FeCo5Cd2 (I4/mmm)
functional: MACE-MPA-0 (machine-learned potential)
remark: without LO-TO splitting
top zone-centre optical mode: 247 cm^-1

C28H26Sn2 (P-1)
functional: SevenNet-0+D3(BJ) (machine-learned potential)
remark: without LO-TO splitting
top zone-centre optical mode: 3240 cm^-1

C3H3IN2O3 (P21/m)
functional: r2SCAN+D3(BJ)
remark: without LO-TO splitting
top zone-centre optical mode: 3193 cm^-1

CrGa2 (P6/mmm)
functional: PET-OMat-S (machine-learned potential)
remark: without LO-TO splitting
top zone-centre optical mode: 237 cm^-1